Computed values

1. magnesium zinc tungsten nitride MgZn3W4N8 [C2/m]: DFT-PBEsol hole mass (harmonic mean over directions) 0.577 m_e, energy of mixing from MgWN2 and ZnWN2 in the P63/mmc structure -2.194 meV/atom
2. indium gallium aluminum phosphide InGaAlP3 [Cc]: DFT-r2SCAN hole mass (harmonic mean over directions) 0.270 m_e
3. lead gold iodide Pb2AuI7 [P-1]: HISS (remark: doubtful) hole mass (harmonic mean over directions) 0.679 m_e
4. Y2CBr2 [R-3m]: rVV10 (remark: doubtful) hole mass (harmonic mean over directions) 0.852 m_e
5. hafnium zirconium selenide Hf3ZrSe8 [P1]: rev-vdW-DF2 hole mass (harmonic mean over directions) 0.269 m_e
6. cesium magnesium phosphide Cs4MgP2 [R-3m]: WC hole mass (harmonic mean over directions) 1.475 m_e
7. SnSO5 [C2/c]: DFT-r2SCAN (remark: doubtful) hole mass (harmonic mean over directions) 5.556 m_e
8. CdInGaSiAs4 [I-4]: DFT-r2SCAN hole mass (harmonic mean over directions) 0.119 m_e, shear modulus (Hill average) 36.36 GPa, Young's modulus (Hill average) 92.29 GPa, energy of mixing from CdIn2SiAs4 and CdGa2SiAs4 in the I-42m structure -1.604 meV/atom, Poisson's ratio (Hill average) 0.269, longitudinal speed of sound in a polycrystal 4.685 km/s
9. tantalum niobium vanadium sulfide Ta2NbVS10 [Pm]: r2SCAN+D3(BJ) hole mass (harmonic mean over directions) 1.547 m_e, energy of mixing from Nb3VS10 and Ta3VS10 in the Pm structure -0.922 meV/atom
10. TlCdF2Br [P4mm]: rev-vdW-DF2 hole mass (harmonic mean over directions) 1.676 m_e
11. LaSbO4 [C2/c]: DFT-r2SCAN (remark: doubtful) hole mass (harmonic mean over directions) 2.000 m_e
12. Ba4AsBr5 [Immm]: WC hole mass (harmonic mean over directions) 2.479 m_e